r2SCAN+rVV10 predicts that the (0 1 0) face of AuBiSe2 (#12) has a work function of 5.00 eV.

DFT-r2SCAN gives the (0 0 1) face of Ni3FeGe3As (#6) a surface energy of 1.28 J/m².